Within HSE06, Ni on Mg's site in MgO (Fm-3m) (charge 0, spin 1, about Oh symmetry, nucleus: Mg with 6 O at 2.10 Å, 4.21 Å from the atom with the most spin, mean of 6 alike) (remark: the isotropic part lacks core polarization) is found to have an A_iso(²⁵Mg) of -0.84 MHz and an anisotropic ²⁵Mg hyperfine coupling constant b (A∥ = a + 2b) of -0.14 MHz.